Calculated properties

- Sn$_{2}$Ge$_{2}$SeTe$_{3}$ (Cm, monoclinic), +0.75% axial strain in the [001] direction: GGA-PBE (remark: doubtful: the gap is so narrow that the bands may be inverted) hole effective mass (harmonic mean over directions) 0.337 mₑ
- HfZrGeO$_{6}$ (P3m1, trigonal): GGA-PBE hole effective mass (harmonic mean over directions) 0.995 mₑ
- InGaN2 (P3m1): r²SCAN hole effective mass (harmonic mean over directions) 0.252 mₑ
- Ga$_{5}$Al$_{3}$N$_{8}$ (Cm, monoclinic), +1.2% isotropic strain within the (001) plane: GGA-PBE hole effective mass (harmonic mean over directions) 0.518 mₑ, strain energy per atom 4.042 meV/atom, average of the two in-plane principal stresses (tension taken as positive) 4.796 GPa